Simulation summary

crystal; symmetry; theory; result
Ca2FeNi3As4; P-4m2; r²SCAN; "elastic stiffness constant C11 156 GPa; elastic stiffness constant C12 64.2 GPa; elastic stiffness constant C13 80.8 GPa; elastic stiffness constant C33 155 GPa; elastic stiffness constant C44 50.1 GPa; elastic stiffness constant C66 34.9 GPa"
AgCuSc4; F-43m; r²SCAN; interstitial electron count per f.u. 0.66